First-principles data

Within VASP (PBEsol with hybrid band edges), WS2, doped with 10^19.3 cm⁻³ Ta, grown at 600 °C with anion share 0.3 and 10^−3.5 bar of hydrogen, annealed at 425 °C (remark: hydrogen from H2 or its compound with the anion, whichever gives it the lower chemical potential) is found to have a log10 of the holes per cm³ of 17.93 and a supersaturation of -0.422 eV.

F6OPb4 in P-43m (ion: F, by: vacancy, directions: 3) was studied in r2SCAN (on a learned potential's structures, which DFT didn't relax again where its forces were small, with any size correction from that potential's own relaxations), where its migration barrier for F by vacancies in all three directions equals 0.38 eV.

Within r2SCAN+rVV10, F3Mg3N in Pm-3m is found to have a net moment of 0.00 μB/atom.

the Au3InPb(0001) surface in P-3m1 was studied in r2SCAN+rVV10, where its work function equals 3.65 eV.

Within r2SCAN, MnGa4 in Im-3m is found to have a volume of 17.3 Å³/atom.

Within RPBE, the Pt3Sn/Re/Pd(111) slab strained by +2% and held at 50 °C is found to have a d-band centre of -2.76 eV, a lowest exchange energy with the second layer of 0.29 eV and a CO adsorption energy of -0.932 eV.

Within PBEsol, the La-first Y3Si5-on-Si stack (plane 1 Ga occupancy 1/3, N_dop = 2.5 × 10²⁰ cm⁻³) is found to have a work of separation of 2.40 J/m² and a Fermi level's depth in the slab's own bands of 0.00 eV.

Within our DFT code (r2SCAN), GaInP2 on Ga4PAs3 at +0% strain, cation first (remark: positive if it keeps its carrier in the second material) is found to have a valence band offset of 0.169 eV and a conduction band offset of 0.0365 eV.

Within HSE06+D3, Na2PdCl6 (disodium hexachloropalladate) in P21/c is found to have a theoretical least direct gap of 2.85 eV, a density of 3.08 g/cm³ and an energy above competing phases of -29 meV/atom.

Within learned potential, on a structure that it relaxed and DFT didn't, the In3Pt2(0001) surface in P63/mmc is found to have an adsorption energy of COOH by a learned potential, which relaxed the structure of -0.65 eV, an adsorption energy of HCOO by a learned potential, which relaxed the structure of -0.74 eV and an adsorption energy of COOH less that of HCOO by a learned potential, which relaxed the structure of 0.09 eV.

Within r2SCAN+rVV10, the (010) surface of W2O2Se5 in C2/c is found to have an ionization energy of 6.03 eV.

Experimentally, RbGeBr3 (perovskite) has a band gap of 2.74 eV. RbGeBr3 in Cc was studied in r2SCAN+rVV10, where its theoretical band gap equals 1.66 eV.

Within rev-vdW-DF2, CaTi2O4Cl2 in I4/mmm is found to have a volume of 16.9 Å³/atom.

The H interstitial in IrSi3Th in I4mm was studied in r2SCAN, where its binding energy of one added H atom equals -0.62 eV, its volume that one added H atom takes up equals 3.6 Å³ and its change of the cell's net moment with one H atom added equals 0.00 μB.

YAsO3 in P21/c was studied in r2SCAN+rVV10, where its energy of formation equals -2.68 eV/atom.

Ca2S4Ti in Cmmm was studied in r2SCAN, where its volume equals 24.1 Å³/atom.

Within r2SCAN, PaPtZn2 in Fm-3m is found to have a volume of 17.8 Å³/atom.

Within r2SCAN, Al2LaO6Y in Imm2 is found to have a density of 5.94 g/cm³, an energy above competing phases of 29 meV/atom and a cohesive energy of 6.83 eV/atom.

Within r2SCAN, Be3HCO3(OH) in P1 is found to have a volume of 6.7 Å³/atom.

Within r2SCAN, ErO6TeTl3 in R-3c is found to have an energy of formation of -1.53 eV/atom.

GdO8Rb3V2 in P-3m1 was studied in r2SCAN (remark: the magnetic order is undecided), where its largest atomic moment equals 6.85 μB, its magnetisation equals 0.33 T and its lead of parallel spins over the best other order equals 0.0 meV per magnetic atom.

the Sb2SiTa4(110) surface in I4/mcm was studied in r2SCAN, where its adsorption energy of whole H2 in r2SCAN equals -0.26 eV.

Within r2SCAN, PPrPt in P-6m2 is found to have an energy of formation of -1.49 eV/atom.

Within r2SCAN+rVV10, MgInCl3 in R-3 is found to have a density of 2.98 g/cm³, an energy above competing phases of 43 meV/atom and a cohesive energy of 3.38 eV/atom.